First-principles data

* monolayer SnSe in the SnS structure, uniform polarization reversal at fixed lattice: RPA@PBEsol on r²SCAN+rVV10 geometries (remark: not checked against measurements; not at this method's own saddle) energy barrier ΔE for ferroelectric switching 64.61 meV per 4-atom cell
* O vacancy with 2 La in place of 2 Hf beside it near the interface of monoclinic HfO2(001) on amorphous SiO2, 0.7 Å into the monoclinic HfO2 from interface 1: r2SCAN (remark: one site in one model; the same calculation in HSE06 missed its lab check) CTL (0/-1) relative to the m-HfO$_2$ VBM 4.45 eV
* gaseous PtO(OH)2, name: dihydroxooxoplatinum: ωB97M-V//ωB97X-D3(BJ) singlet–triplet electronic energy gap (E$_T$ − E$_S$) 0.37 eV
* Pd (Fm-3m), interstitial N diffusion, under 1 bar each of NH3 and H2, as if the solution stayed dilute and no compound formed: RPBE + harmonic transition-state theory on rescaled r²SCAN geometries and vibrations (remark: the same calculation in r2SCAN missed its lab check on diffusivities; run without spin, though r2SCAN would give the crystal moments) log10 permeability in atoms/(m·s) at 100 °C -17.3, log10 permeability in atoms/(m·s) at 400 °C 1.1, log10 permeability in atoms/(m·s) at 800 °C 9.8
* CH$_2$C(O)O adsorbate on Ru(10-15): rev-vdW-DF2 (remark: this method missed its lab check) E$_{form}$ (ref. CH$_4$(g), H$_2$O(g), H$_2$(g)) 1.13 eV
* the reactant complex of the gas-phase reaction HfI4 + B(OH)(OSiH3)2 → Hf(OB(OSiH3)2)I3 + HI, singlet; second reactant: a molecular model of boron's hydroxyl; surface modeled: silica: ωB97X-D3(BJ) hydrogen–iodine distance for the bond that the reaction forms 3.40 Å, H-I Mayer bond order (bond formed by the reaction) 0.00
* vacancy left by removing one Si atom from the Ir/Si-terminated (010) surface of MnP-type IrSi, ideal cut: PBEsol (remark: the same calculation in r2SCAN missed its lab check on pure metals' adatoms; the perfect crystal would probably distort at 0 K; a lower path may exist; this ideal face wouldn't be stable in equilibrium; the crystal distorts easily, so it may depend on the cell; may not be converged with the cell's size) effective diffusion barrier along [100], formation energy plus migration barrier, stoichiometric crystal at 300 °C 2.02 eV, E$_a$ of diffusion ⊥ [100], formation energy included, stoichiometric crystal at 300 °C 2.02 eV
* amorphous In-Ga-Zn oxide (In:Ga:Zn = 3:1:1), Zn atom (neighbours O at 1.88, 1.94, 1.96 and 2.02 Å; nearest metal Ga at 2.90 Å), defect-free, quenched sample 3: r2SCAN (remark: not checked against measurements; a learned potential made the glass) ΔE$_B$(Zn 1s, initial state) with respect to the pristine-film Zn average 0.16 eV